Calculations on CsIrCl<sub>6</sub> (R-3m, rhombohedral) with r2SCAN+rVV10 yield an unsigned on-site spin magnetic moment (Ir, w/ SOC) of 0.76 Bohr magnetons and a total spin magnetic moment with spin-orbit coupling of 1.68 μB per formula unit.

Calculations on Rb<sub>2</sub>PuHCl<sub>6</sub> (P-1, triclinic) with r2SCAN+rVV10 yield an unsigned on-site spin magnetic moment (Pu, w/ SOC) of 4.53 Bohr magnetons and a total spin magnetic moment with spin-orbit coupling of 4.85 μB per formula unit.

Calculations on Ti<sub>4</sub>Ta<sub>4</sub>Nb<sub>3</sub> (C2/m, monoclinic) with r²SCAN yield an unsigned on-site spin magnetic moment (Ti, w/ SOC) of 0.39 Bohr magnetons and an unsigned on-site spin magnetic moment (Ta, w/ SOC) of 0.15 Bohr magnetons.

Calculations on URuH<sub>5</sub> (Immm, orthorhombic) with r²SCAN yield an unsigned on-site spin magnetic moment (U, w/ SOC) of 1.91 Bohr magnetons.

Calculations on Gd<sub>2</sub>CoSiI<sub>2</sub> (P3m1, trigonal) with r2SCAN+rVV10 yield an unsigned on-site spin magnetic moment (Gd, w/ SOC) of 7.11 Bohr magnetons, an unsigned on-site spin magnetic moment (Co, w/ SOC) of 1.08 Bohr magnetons and a total spin magnetic moment with spin-orbit coupling of 13.65 μB per formula unit.

With r²SCAN, we obtain for HfCo<sub>6</sub>Ga<sub>6</sub> (Immm, orthorhombic) an unsigned on-site spin magnetic moment (Co, w/ SOC) of 1.66 Bohr magnetons.

With r²SCAN, we obtain for Ba<sub>3</sub>Sc<sub>2</sub>PuO<sub>9</sub> (P-3m1, trigonal) an unsigned on-site spin magnetic moment (Pu, w/ SOC) of 1.77 Bohr magnetons and a total spin magnetic moment with spin-orbit coupling of 1.75 μB per formula unit.

Calculations on Li<sub>4</sub>Pa<sub>3</sub>PuSe<sub>8</sub> (R-3m, rhombohedral) with r²SCAN yield an unsigned on-site spin magnetic moment (Pa, w/ SOC) of 1.16 Bohr magnetons and an unsigned on-site spin magnetic moment (Pu, w/ SOC) of 4.85 Bohr magnetons.